Computed values

reaction Zr(N(CH3)2)2* → Zr(N(CH3)2)* + N(CH3)2* on Si-terminated ZrSi2(021) (axes c < a < b) by rev-vdW-DF2 => Zr–N distance in the transition state, breaking bond 3.39 Å, modulus of the imaginary harmonic frequency of the transition structure on a rigid slab 118 cm^-1, Bader charge on the adsorbate in the transition state (net) 0.19 e, zero-point energy correction to the forward activation energy 0.00 eV